Q: What does optB86b-vdW on r²SCAN geometries give for Sb dissolved in V2N (P-31m, trigonal) (chemical-potential range limited by precipitation of the pure elements or by vacancies forming spontaneously, without other compounds as competing phases) (remark: the same calculation in r2SCAN missed its lab check; this route is in doubt)?
A: The equilibrium activation energy of diffusion by V vacancies, from its most stable site (V-rich) is 4.86 eV and the equilibrium activation energy of diffusion by V vacancies, from its most stable site (N-rich) is 3.22 eV.